First-principles data

Q: What does HISS give for O interstitial near the amorphous Al$_{2}$O$_{3}$/amorphous InGa$_{3}$Zn$_{2}$O$_{8}$ interface (0.2 Å inside a-InGa$_{3}$Zn$_{2}$O$_{8}$ from interface 1, coordinated by 1 O (q = +2) or by 2 Ga and 2 Zn (q = -2)) (remark: one site in one model; the defect moves or rebonds away from this site; its depth differs with its charge; the same calculation in HSE06 missed its lab check)?
A: The effective electron correlation energy, U_eff, of the defect in charge state -1 is -0.65 eV.

Task: estimate the DFT-HSE06 result for Ta in an interstitial position in 4H-SiC (4H polytype, charge +2, spin 1/2, about Cs symmetry, nucleus: Si with 4 C at 1.84 to 2.01 Å and 1 Ta at 2.51 Å, 2.51 Å from the atom with the most spin, mean of 2 alike) (remark: the isotropic part lacks core polarization).
Answer: smallest-magnitude principal value of the ²⁹Si hyperfine tensor 13.2 MHz, intermediate-magnitude principal value of the ²⁹Si hyperfine tensor 16.7 MHz and ²⁹Si HF tensor principal value A$_{ii}$ (largest in magnitude) 18.1 MHz